First-principles data

Calculations on KRh(SO₄)₂ (No. 12) with r2SCAN meta-GGA yield an electron effective mass along [010] of 0.75 m_0 and an effective electron mass at 5° to the a direction of 11 m_0. Calculations on FeRh₆Al₅ (No. 65) with r2SCAN meta-GGA yield an electronic DOS at the Fermi energy of 0.24 per eV per atom. Calculations on AuInS₂ (No. 194) with r2SCAN meta-GGA yield a sulfur 3p band centre (filled states only, valence band top at zero) of -2.92 eV. Calculations on C6H4ClNO3 (P21/c) with r2SCAN+rVV10 yield a mean Bader atomic volume of carbon of 8.4 Å3, a mean Bader atomic volume of hydrogen of 3.6 Å3, a mean Bader atomic volume of oxygen of 16.8 Å3, a mean Bader atomic volume of nitrogen of 13.3 Å3 and a mean Bader atomic volume of chlorine of 27.6 Å3. With r2SCAN meta-GGA, we obtain for CaGaTeO6 (P-31c) a saturation magnetization of 0.10 T and a spin polarisation at the Fermi level of -100 %. With r2SCAN meta-GGA, we obtain for Hf2CoIn (C2/m) (remark: metallic, and in good metals electrons carry most of the heat) a bulk modulus divided by modulus of rigidity of 2.29, a longitudinal elastic wave velocity (v_l) of 3.95 km s⁻¹, a sound velocity v_T (shear mode) of 2.08 km s⁻¹, a Debye-averaged speed of sound of 2.32 km s⁻¹, a Debye temperature θ_D of 258 K and a κ_min of 0.63 W/(m K). Calculations on Ba₂RhNbO₆ (No. 225) with r2SCAN meta-GGA yield a shear modulus of 98.9 GPa, a modulus of elasticity in tension of 250 GPa, a Poisson coefficient of 0.26, a crystallographic density D_x of 7.08 g/cm³, a hydrostatic bulk modulus of 176 GPa and a Ranganathan–Ostoja-Starzewski anisotropy index of 0.09. Calculations on MgAsS₂Br (No. 12) with r2SCAN+rVV10 shifted to the HSE06 gap yield a n at 589 nm along the indicatrix axis 37° from the crystallographic c axis of 2.46, a b-axis refractive index at 589 nm of 3.15 and a RI at 589 nm (vibration direction 37° from a) of 3.19. Calculations on WMnNi₂ (No. 139) with r2SCAN meta-GGA yield a logarithmic derivative of the magnetic moment with respect to volume of 1.22 and a hydrostatic bulk modulus of 217 GPa. With r2SCAN+SOC, we obtain for RbTlGa₂Cl₈ (No. 148) a valence-band spin-splitting energy of 0.00 meV, a valence-band spin-splitting strength α_v of 0.00 eV Å, a conduction band spin-splitting energy of 0.00 meV and a k-linear conduction-band spin-splitting coefficient of 0.00 eV Å. With r2SCAN meta-GGA, we obtain for Y2Co2Si2C (C2/m) a mean Bader atomic volume of yttrium of 14.5 Å3, a mean Bader atomic volume of cobalt of 13.6 Å3, a mean Bader atomic volume of silicon of 18.9 Å3 and a mean Bader atomic volume of carbon of 12.8 Å3. With r2SCAN meta-GGA, we obtain for CuPS3 (P42/mnm) a mean Bader atomic volume of copper of 13.8 Å3, a mean Bader atomic volume of phosphorus of 11.1 Å3 and a mean Bader atomic volume of sulfur of 26.8 Å3. Calculations on OsOF₅ (No. 33) with r2SCAN+rVV10 yield a calculated bandgap energy of 1.28 eV. With r2SCAN meta-GGA, we obtain for Y₂HfAl₉ (No. 123) an avg. Bader charge (Y) of 1.23 e, an avg. Bader charge (Hf) of 0.74 e and an avg. Bader charge (Al) of -0.36 e. Calculations on Rb₂NaFeOF₅ (No. 107) with r2SCAN+U yield an avg. Bader charge (Rb) of 0.90 e, an avg. Bader charge (Na) of 0.91 e, an avg. Bader charge (Fe) of 2.08 e, an avg. Bader charge (O) of -0.87 e and an avg. Bader charge (F) of -0.78 e. With HSE06 hybrid DFT, we obtain for C₁₂H₁₆Br₂CuN₄O₄ (No. 14) a max abs(m) in Cu atomic spheres of 0.76 μB.